formula; symmetry; case; theory; remark; result
3C-SiC; -; Si self-interstitial (Si(i)), 3C polytype, charge +2, spin 1, about C3v symmetry, nucleus: C with 4 Si at 1.82 to 1.90 Å, 3.66 Å from the atom with the most spin, mean of 9 alike; PBEsol on HSE06 geometries; "the ground state is unsure; the cell is far too small for this state"; "¹³C isotropic hyperfine parameter a_iso 12.1 MHz; axial component b of the carbon-13 hyperfine tensor (A∥ = a + 2b) 0.03 MHz; spin density integrated over the atom's Voronoi cell 0.008 electrons"
EtOH adsorbed on InP(100)-(2×2), ending in P dimers with one H each; -; coverage 0.72 per nm², intact; ωB97M-V//r²SCAN+rVV10; not checked against measurements; E_slab+ads − E_slab − E_ads,free -0.61 eV
Mn/Cu(100) (single adatom, 3% biaxial compression); -; -; transition-state theory on RPBE with r²SCAN+rVV10's prefactor; not checked against measurements; "surface-diffusion hop rate per path, lowest-barrier direction, 25 °C 1.4e+06 s⁻¹; surface-diffusion hop rate per path, lowest-barrier direction, 100 °C 2.6e+07 s⁻¹; surface-diffusion hop rate per path, lowest-barrier direction, 250 °C 7.5e+08 s⁻¹; surface-diffusion hop rate per path, lowest-barrier direction, 400 °C 4.8e+09 s⁻¹"
an N dangling bond (backed by two Si) with added H near the interface of Si3N4 on the polar faces of Al0.25Ga0.75N; -; 5.4 Å into the amorphous Si3N4 from interface 1, the metal face, (0001), of Al0.25Ga0.75N against Si3N4; r2SCAN; "one site in one model; a lower structure may be missing; a form with H as a separate proton is probably lower; not checked against measurements"; "binding energy with respect to atomic H (positive = exothermic binding), q = 0 → 0 4.64 eV; energy cost of removing the bound H as a free atom with the Fermi energy at the valence band edge E_v of Al0.25Ga0.75N 4.11 eV"
pristine GaN(10-10); -; ordered monolayer of the phosphonic acid C12H11O3P (R-PO(OH)2 → RPO3H* + H*, R = biphenyl-4-yl, H* on a surface anion), 2.43 × 10¹⁴ molecules/cm², 2 per cell; rev-vdW-DF2; "this kind of calculation missed its lab check; such tilts were far too large; protons moved, so the layer isn't quite the equation's product"; average inclination of the tails to the substrate normal 58 deg
the reaction Ni(Cp)* → Ni* + (Cp)* on Ni/Si-terminated NiSi(111) precovered with 10.4 O per nm²; -; 1.16 nm² cell; harmonic transition-state theory on r²SCAN+rVV10//rev-vdW-DF2; "the same calculation in rev-vdW-DF2 missed its lab check on clean surfaces' barriers; the surface itself rearranges; the layer rearranges into a lower form than its reference; an adsorbed state may be short-lived; the layer has a lower arrangement that the search missed; the saddle has no imaginary mode on a rigid slab; counts from the reactant's rearranged layer; the top may be too high, as its layer is in a higher form than the reactant's; the search may have missed a lower arrangement of the layer; may include a further rebuilding of the surface"; "log10 of the rate constant of the forward reaction in s⁻¹ at 200 °C 6.5; log10 of the rate constant of the forward reaction in s⁻¹ at 300 °C 7.6; log10 of the rate constant of the forward reaction in s⁻¹ at 400 °C 8.3"
HfZrO4; Pc, monoclinic; O-site F adjacent to Hf-site W (F(O)–W(Hf)), polar orthorhombic phase, Hf and Zr in alternate (001) planes, charge 0, spin 3/2, on the O site with 2 Hf and 1 Zr at a mean 2.11 Å, about C1 symmetry, nucleus: O with 2 Zr at 2.12 to 2.25 Å, 1 W at 2.16 Å and 1 Hf at 2.23 Å, 2.16 Å from the atom with the most spin; r²SCAN on HSE06 geometries; -; "¹⁷O C_Q -1.58 MHz; spin density integrated over the atom's Voronoi cell 0.083 electrons"
H diffusion along the (11-23)[1-100] symmetric tilt grain boundary in hcp Ru; -; -; PBEsol; the same calculation in r2SCAN missed its lab check; segregation energy relative to the most stable site in bulk Ru (negative = favourable) -0.25 eV
clean Ir(111); -; "band of the in-plane vibration of H bonded to three Ir (the highest in wavenumber of 3 such; 2 modes per cell) at the reacting site after the step SiH3* → SiH2* + H* (earlier: SiH4 dissociates at its bond to H), supercell cross-section 1.0 nm²"; r²SCAN+rVV10; "such values missed their lab check in r2SCAN+rVV10; one H had left the Si atom beforehand, which the equation doesn't show; the product may have lower forms"; "harmonic wave number of the lowest-energy mode in the band 622 cm^-1; harmonic wave number of the uppermost mode in the band 635 cm^-1"
amorphous InGaZnO4 with 6.9 OH per nm²; -; band of the antisymmetric Si-H stretch of SiH2 bonded to two O (one mode per cell) at the reacting site after the step O-SiH3* + H2O → O-SiH2(OH)* + H2 (earlier: SiH3(NiPr2) binds at O-H and loses NiPr2 as HNiPr2), 1.2 nm² cell; r²SCAN+rVV10; "one small patch, and a learned potential made the glass; the product may have lower forms"; "mean bond distance of the stretching bonds 1.498 Å; longitudinal Cartesian force constant between the bonded atoms 14.5 eV/Å²"
surface reaction CH2CHO(ads) + O(ads) → CH2CO(ads) + OH(ads) on Pt(111); -; -; RPBE//rev-vdW-DF2; -; activation barrier with respect to the separately adsorbed reactants 1.06 eV
amorphous Ru60Si15O25; -; melt-quenched; PBEsol; "its elements have begun to separate, so it may depend on the cell's size; not fully relaxed; a learned potential made the glass"; "typical Si–Si NN distance 2.96 Å; typical separation between each Si atom and its closest O atom 1.65 Å; typical separation between each Si atom and its closest Ru atom 2.43 Å; typical O–O NN distance 2.56 Å; typical separation between each O atom and its closest Ru atom 2.20 Å; typical Ru–Ru NN distance 2.50 Å"